Calculated properties

| Crystal | Case | Functional | Remark | Result |
|---|---|---|---|---|
| gas-phase oxidative addition Pt(CH3)2(cod) + Si2H6 → Pt(SiH3)2(CH3)2(cod) | cod: 1,5-cyclooctadiene | transition-state theory with Eckart tunneling on ωB97M-V//ωB97X-D3(BJ) | this method missed its lab check on rates; may be far slower at low pressure | log10 of the rate constant in cm³ molecule⁻¹ s⁻¹ (100 °C, high-pressure limit) -25.9; log10 of the rate constant in cm³ molecule⁻¹ s⁻¹ (200 °C, high-pressure limit) -23.8; log10 of the rate constant in cm³ molecule⁻¹ s⁻¹ (300 °C, high-pressure limit) -22.3; log10 of the rate constant in cm³ molecule⁻¹ s⁻¹ (400 °C, high-pressure limit) -21.3 |
| gaseous Zr(NMe2)⁺ | rearranged, cation of: (dimethylamido)zirconium | ωB97M-V//ωB97X-D3(BJ) | - | ground-state spin multiplicity 3 |
| bare W(110) | reaction HfCp(NMe2)3 → C11H22HfN3* + H* (by C-H scission; HfCp(NMe2)3 = (cyclopentadienyl)tris(dimethylamido)hafnium) at a full inhibitor layer of isopropanol (bound by iPrOH → C3H7O* + ½ H2; 4.0 per nm²), 1.48 nm² cell, gas at 10 Pa | transition-state theory on optB88-vdW//r2SCAN+rVV10 | not checked against measurements; the top may be a constrained point on the way into the layer; with estimated vibrations | Arrhenius activation energy of the reaction from the adsorbed state (250 °C) 2.02 eV; log10 of the rate constant of the reaction from the adsorbed state in s⁻¹ (250 °C) -11.2; log10 of the reverse rate constant in s⁻¹ (250 °C) 7.8; log10 of the reaction probability per collision (250 °C) -22.3 |
| a-In-Zn-O (cation ratio In:Zn = 1:5) | O atom (bonded to 4 Zn; 3.29 Å from the defect) at interstitial H (charge -1; as a hydroxyl; nearest metals In at 2.3 Å, Zn at 2.4 Å, Zn at 2.5 Å, Zn at 2.5 Å and Zn at 2.6 Å) | DFT-r2SCAN | not checked against measurements; a learned potential made the glass; metals trap two of the electrons, and in HSE06 such forms are almost never as stable as charge +1; without the cell's charged background, about 0.2 eV higher per unit of positive charge; with the core hole its sign may differ | initial-state O 1s binding-energy shift (relative to its element's mean in the defect-free film) -0.02 eV; initial-state O 1s binding-energy shift (relative to the same atom without the defect) -0.14 eV |
| ferroelectric Pca2_1 Hf0.5Zr0.5O2(001) film sandwiched between W(110) electrodes under short-circuit conditions | 8 cation planes thick, ordered alloy, bcc W strained to fit the film, abrupt single-domain model, polarization counted from cubic fluorite, with Ti in place of all the outermost cations at its top interface, at the top electrode | PBEsol on r2SCAN+rVV10 geometries | the same calculation in r2SCAN+rVV10 missed its lab check; includes any change in the interface's bonding | change in the electron barrier on polarization switching (pointing away from the electrode minus toward it) -0.13 eV |
| freestanding (011)-oriented nonpolar Pbcn ZrO2 thin film with a thickness of 8 cation layers | 3 adsorbed H2O per face per 38 Å² surface unit cell, indices based on a 5.0 × 5.6 × 5.2 Å unit cell | r2SCAN+rVV10 | not checked against measurements; the Pbcn crystal isn't quite a minimum; sensitive to the arrangement of H | magnitude of the difference between its faces' vacuum levels 0.53 eV |
| amorphous InGaZnO4 with one added water molecule (intact or forming two hydroxyl groups) | at a site beside a void where it rests at charge 0 as two hydroxyls, with O bonded to Ga at 1.87 Å, In at 2.23 Å, and O bonded to Zn at 1.99 Å, In at 2.12 Å, Fermi level at the conduction band minimum, against water vapour | DFT-r2SCAN | a learned potential made the glass; not checked against measurements, and a related check on crystals missed; without dispersion; one site in one model | formation energy (charge 0) -1.07 eV |
| α-cristobalite SiO2(101) with 4.9 single silanols per nm² | reaction O-SiMe3* + NH2 → O-SiMe2(CH2)* + NH3 (hydrogen abstraction by a radical; following O-H* + SiMe3(NMe2) → O-SiMe3* + HNMe2; the grafted Si is bonded to one O of the surface), 1.63 nm² cell | HSE06-D3(BJ)//r2SCAN+rVV10 | not checked against measurements | adsorption energy before reaction (negative if bound) -0.46 eV; reaction energy (from the separated reactants to the separated products) -0.34 eV; reaction energy (from the separated reactants to the adsorbed products, before desorption) -0.49 eV; desorption energy of the gaseous product 0.15 eV |